Computed values

HSE06 hybrid DFT run on monoclinic TaNi4Ga (100) surface (C2/m), 8.5 Å thick layer finished: vacuum work function = 4.69 eV
HSE06 hybrid DFT run on Mn2Co3Ge (P-3m1), Al substituting for Ge, 1 in 6 finished: density of electronic states g(E) within roughly 0.4 eV on either side of the Fermi level = 0.420 states/eV per atom, electron spin polarization in an energy window around EF = -25.36 %, net spin magnetization integrated over the cell = 63.88 μB, maximum spin magnetic moment on a single atom = 3.551 μB
WC run on Ge5Si2C (Cmm2) finished: density of electronic states g(E) within roughly 0.4 eV on either side of the Fermi level = 0.111 states/eV per atom
r2SCAN meta-GGA run on tetragonal La5InAl4 (P4/mmm) finished: a = 3.830 Å, lattice parameter c = 19.33 Å
GFN1-xTB (tight binding) run on hexagonal Sn2SiGe (P6_3mc) finished: polycrystalline longitudinal sound velocity = 4.468 km s⁻¹, polycrystalline transverse sound velocity = 2.176 km s⁻¹, Debye characteristic temperature from elastic data = 240.2 K
MACE-MPA-0 (machine-learned potential) run on rhombohedral LaRhCuZn (R3m) (remark: without LO-TO splitting) finished: highest phonon wavenumber at q = 0 (without LO–TO splitting) = 208 cm-1
HSE06 hybrid DFT run on SbAlTe3 (P21/m) (remark: doubtful: it includes the strain energy of another functional's geometry) finished: ΔHf = -0.25 eV/atom
BLYP run on MgTi2C (R-3m), Si substituting for C, 1 in 7 finished: density of electronic states g(E) within roughly 0.4 eV on either side of the Fermi level = 0.667 states/eV per atom